According to LAK on r2SCAN geometries, GaAs (F-43m) with Hf on 6.25% of the Ga sites (1.4×10²¹ cm⁻³) (periodic array of neutral dopants, at the undoped r2SCAN lattice, no spin-orbit coupling) (remark: not checked against measurements) has an undoped-host L-valley offset EL − Ec of 0.276 eV and a change with doping in the height of the L valley above the conduction band edge of -0.085 eV.